{"formula": "K4AsBr", "sg": "No. 141", "xc": "r2SCAN+rVV10", "E_above_hull [meV per atom]": 34, "cohesive energy (E_coh) [eV/atom]": 2.31, "theoretical density [g/cm3]": 2.16}